First-principles data

With ωB97M-V//ωB97X-D3(BJ), we obtain for the gas-phase ion-pair formation e⁻ + FeCp(CO) → Fe(CO)⁺ + Cp⁻ + e⁻ (remark: not checked against measurements) a thermochemical reaction threshold ΔE(0 K) of 8.64 eV.

With PBE0-D3(BJ)//ωB97X-D3(BJ), we obtain for the gas-phase dissociative ionization e⁻ + AlMe(SiMe3) → AlMe + SiMe3⁺ + 2 e⁻ (remark: not checked against measurements) a thermochemical reaction threshold ΔE(0 K) of 7.77 eV.

With r²SCAN-D4//ωB97X-D3(BJ), we obtain for the gas-phase dissociative electron attachment e⁻ + Zn(SMe)2 → Zn(SMe) + SMe⁻ (remark: not checked against measurements) a thermochemical reaction threshold ΔE(0 K) of 1.50 eV.

Calculations on the gas-phase dissociative electron attachment e⁻ + ZrCp(NH2) → ZrCp⁻ + NH2 with PBE0-D3(BJ)//ωB97X-D3(BJ) (remark: not checked against measurements) yield a thermochemical reaction threshold ΔE(0 K) of 3.61 eV.

Calculations on the gas-phase dissociative electron attachment e⁻ + SH(NEtMe) → S(NEtMe) + H⁻ with CCSD(T)//ωB97X-D3(BJ) (remark: not checked against measurements) yield a thermochemical reaction threshold ΔE(0 K) of 2.22 eV.

Calculations on the gas-phase dissociative electron attachment e⁻ + C2F2 → CF⁻ + CF (parent molecule: difluoroacetylene) with B2GP-PLYP-D3(BJ)//ωB97X-D3(BJ) (remark: not checked against measurements) yield a thermochemical reaction threshold ΔE(0 K) of 4.48 eV.

With ωB97M-V//ωB97X-D3(BJ), we obtain for the gas-phase dissociative electron attachment e⁻ + Zn(allyl)Cl → Zn(allyl)⁻ + Cl (remark: not checked against measurements) a thermochemical reaction threshold ΔE(0 K) of 3.39 eV.

With r²SCAN-D4//ωB97X-D3(BJ), we obtain for F atom elimination from PFBr upon gas-phase electron capture to leave the PBr⁻ anion (remark: not checked against measurements) a thermochemical reaction threshold ΔE(0 K) of 3.61 eV.